DFT results

At the PBEsol level, Cl5Cs2MoO (I4mm, No. 107) shows a net magnetic moment μ of 0.11 μB per atom.